Crystal	Space group	System	Method	Remark	Result
Mg2CdZn3O6	R3	-1.2% uniaxial strain along [0001]	PET-OMat-S (machine-learned potential)	without LO-TO splitting	maximum zone-center phonon frequency (no LO-TO splitting) 567 cm-1
orthorhombic B2NbO12Ta2Tl3	Amm2, No. 38	-	DFT (PBEsol)	-	reciprocal of the direction-averaged inverse hole effective mass 1.078 m₀